Simulation summary

Calculations on MnCo3 [P-6m2, No. 187] with PET-OMat-S (machine-learned potential) yield a Voigt–Reuss–Hill shear modulus of 106.2 GPa, a Hill-averaged Young's modulus of 210.4 GPa, an elastic stiffness c11 of 235.7 GPa, an elastic stiffness c12 of 23.62 GPa, an elastic stiffness c13 of -31.87 GPa and an elastic stiffness c33 of 232.1 GPa.
With SevenNet-l3i5 (machine-learned potential), we obtain for La4PS3 [I4/mmm] a Voigt–Reuss–Hill shear modulus of 33.71 GPa, a Hill-averaged Young's modulus of 88.48 GPa, an elastic stiffness c11 of 174.4 GPa, an elastic stiffness c12 of 33.88 GPa, an elastic stiffness c13 of 31.47 GPa and an elastic stiffness c33 of 165.9 GPa.
With PET-OMat-S (machine-learned potential), we obtain for MnIrSn [F-43m] a Voigt–Reuss–Hill shear modulus of 21.16 GPa, a Hill-averaged Young's modulus of 59.80 GPa, an elastic stiffness c11 of 143.2 GPa, an elastic stiffness c12 of 100.8 GPa, an elastic stiffness c44 of 21.13 GPa and a VRH Poisson's ratio of 0.413.
Calculations on CsLiSeO4 [F-43m, No. 216] with MACE-MPA-0 (machine-learned potential) yield a Voigt–Reuss–Hill shear modulus of 12.66 GPa, a Hill-averaged Young's modulus of 32.91 GPa, an elastic stiffness c11 of 35.85 GPa, an elastic stiffness c12 of 23.12 GPa, an elastic stiffness c44 of 20.02 GPa and a VRH Poisson's ratio of 0.299.
With MEAM (force field), we obtain for MnCoFe6Ni16 [Cmmm, No. 65] a Voigt–Reuss–Hill shear modulus of 80.34 GPa, a Hill-averaged Young's modulus of 210.4 GPa, a largest normal-mode wavenumber at the simulation cell's Brillouin-zone center of 299.7 cm^-1, an alloy formation enthalpy from the Fmmm parent compounds MnFe3Ni8 and CoFe3Ni8 of 0.063 meV atom⁻¹, a VRH Poisson's ratio of 0.309 and a polycrystalline longitudinal sound velocity of 5.851 km s⁻¹.
Calculations on Cd3Zn3S2Te3Se [Pm, No. 6] with PET-OMAD-S (machine-learned potential) yield a Voigt–Reuss–Hill shear modulus of 19.62 GPa, a Hill-averaged Young's modulus of 52.17 GPa, a largest normal-mode wavenumber at the simulation cell's Brillouin-zone center of 294.8 cm^-1, an alloy formation enthalpy from the Pm parent compounds Cd3Zn3S2Se4 and Cd3Zn3S2Te4 of -1.168 meV atom⁻¹, a VRH Poisson's ratio of 0.330 and a polycrystalline longitudinal sound velocity of 3.751 km s⁻¹.
Calculations on TiRuFeAl [F-43m] with MACE-MPA-0 (machine-learned potential) yield a Voigt–Reuss–Hill shear modulus of 113.6 GPa, a Hill-averaged Young's modulus of 285.9 GPa, an elastic stiffness c11 of 358.4 GPa, an elastic stiffness c12 of 116.7 GPa, an elastic stiffness c44 of 108.9 GPa and a VRH Poisson's ratio of 0.259.
Calculations on ScRu2CP [Cmcm, No. 63] with PET-OMat-S (machine-learned potential) yield a Voigt–Reuss–Hill shear modulus of 58.89 GPa, a Hill-averaged Young's modulus of 159.8 GPa, a largest normal-mode wavenumber at the simulation cell's Brillouin-zone center of 922.1 cm^-1, a VRH Poisson's ratio of 0.357, a polycrystalline longitudinal sound velocity of 6.178 km s⁻¹ and an aggregate shear-wave velocity V_S of 2.915 km s⁻¹.
With PET-OMAD-S (machine-learned potential), we obtain for Al2B4AsP3Sb2 [Cm] a Voigt–Reuss–Hill shear modulus of 60.02 GPa, a Hill-averaged Young's modulus of 150.4 GPa, a largest normal-mode wavenumber at the simulation cell's Brillouin-zone center of 707.8 cm^-1, an alloy formation enthalpy from the P3m1 parent compounds AlB2P2Sb and AlB2As2Sb of -23.03 meV atom⁻¹, a VRH Poisson's ratio of 0.253 and a Vickers hardness (empirical model) of 9.062 GPa.
With PET-OMAD-S (machine-learned potential), we obtain for MgLa4Cu [P4/mmm, No. 123] (remark: doubtful: it relaxed to a cell whose proportions differ from the given one's by over 8%) a Voigt–Reuss–Hill shear modulus of 10.41 GPa, a Hill-averaged Young's modulus of 28.28 GPa, an elastic stiffness c11 of 45.19 GPa, an elastic stiffness c12 of 26.03 GPa, an elastic stiffness c13 of 28.70 GPa and an elastic stiffness c33 of 40.98 GPa.
Calculations on LaYAl2O6 [Imm2, No. 44] with MACE-MPA-0 (machine-learned potential) yield a Voigt–Reuss–Hill shear modulus of 108.0 GPa, a Hill-averaged Young's modulus of 271.6 GPa, a largest normal-mode wavenumber at the simulation cell's Brillouin-zone center of 725.5 cm^-1, an alloy formation enthalpy from the Imma parent compounds LaAlO3 and YAlO3 of 5.635 meV atom⁻¹, a VRH Poisson's ratio of 0.258 and a polycrystalline longitudinal sound velocity of 7.564 km s⁻¹.
Calculations on Mg2ZnCd3SeSTe4 [Cm, No. 8] with MACE-MPA-0 (machine-learned potential) yield a Voigt–Reuss–Hill shear modulus of 14.35 GPa, a Hill-averaged Young's modulus of 38.42 GPa, a largest normal-mode wavenumber at the simulation cell's Brillouin-zone center of 288.2 cm^-1, an alloy formation enthalpy from the Cm parent compounds Mg3Cd3SeSTe4 and Zn3Cd3SeSTe4 of -1.520 meV atom⁻¹, a VRH Poisson's ratio of 0.339 and a polycrystalline longitudinal sound velocity of 3.552 km s⁻¹.
With PET-MAD-S 1.6 (machine-learned potential), we obtain for CaVB4 [P6/mmm] a Voigt–Reuss–Hill shear modulus of 182.9 GPa, a Hill-averaged Young's modulus of 405.0 GPa, an elastic stiffness c11 of 468.8 GPa, an elastic stiffness c12 of 32.46 GPa, an elastic stiffness c13 of 54.13 GPa and an elastic stiffness c33 of 338.5 GPa.
With PET-OMat-S (machine-learned potential), we obtain for HgZnTe2 [I-42d, No. 122] a Voigt–Reuss–Hill shear modulus of 17.38 GPa, a Hill-averaged Young's modulus of 45.08 GPa, an elastic stiffness c11 of 51.02 GPa, an elastic stiffness c12 of 30.28 GPa, an elastic stiffness c13 of 29.96 GPa and an elastic stiffness c33 of 50.42 GPa.
With PET-OMAD-S (machine-learned potential), we obtain for Sc10Sb5As3Se2 [Pm, No. 6] a Voigt–Reuss–Hill shear modulus of 44.07 GPa, a Hill-averaged Young's modulus of 110.8 GPa, a largest normal-mode wavenumber at the simulation cell's Brillouin-zone center of 260.9 cm^-1, an alloy formation enthalpy from the I4/m parent compounds Sc5Sb4Se and Sc5As4Se of 21.57 meV atom⁻¹, a VRH Poisson's ratio of 0.257 and a polycrystalline longitudinal sound velocity of 4.995 km s⁻¹.
Calculations on HfZr3Sn2S4Se8 [Cm] with MACE-MPA-0+D3(BJ) (machine-learned potential) yield a Voigt–Reuss–Hill shear modulus of 21.76 GPa, a Hill-averaged Young's modulus of 52.59 GPa, a largest normal-mode wavenumber at the simulation cell's Brillouin-zone center of 313.1 cm^-1, an alloy formation enthalpy from the P3m1 parent compounds Hf2SnS2Se4 and Zr2SnS2Se4 of 1.286 meV atom⁻¹ and a VRH Poisson's ratio of 0.208.